{"compound": "SrB₂O₅H₂", "space_group": "P2₁2₁2₁, No. 19", "system": "non-spin-polarized", "method": "r²SCAN+rVV10", "average volume per atom [Å^3/atom]": 8.6}
{"compound": "AuMgYO₃", "space_group": "R3m, No. 160", "method": "DFT (r2SCAN)", "average volume per atom [Å^3/atom]": 14.8}
{"compound": "Al₂MgSe₄", "space_group": "P-3m1, No. 164", "method": "DFT (r2SCAN)", "average volume per atom [Å^3/atom]": 24.6}
{"compound": "NiSrC", "space_group": "P-1, No. 2", "method": "DFT (r2SCAN)", "average volume per atom [Å^3/atom]": 18.8}